crystal  theory  B_0 [GPa]  experimental value
tetragonal rutile SnO2  r2SCAN meta-GGA  207  bulk modulus = 200 GPa (cassiterite, isothermal)